monoclinic tin niobium fluoride (SnNbF₆) [C2/m] / r2SCAN+rVV10 / formation energy -2.98 eV/atom
SiB2CS2 [P3m1] / r2SCAN meta-GGA / formation energy -0.40 eV/atom